Simulation summary

* orthorhombic Ca1 Hf2 O6 Sr1(0 1 1) slab in Pmc2_1: r²SCAN+rVV10 surface energy per unit area 1.5 J m-2
* cubic Hf6 Ni1 Pd1 in Pm-3: DFT-r2SCAN bulk modulus B 130 GPa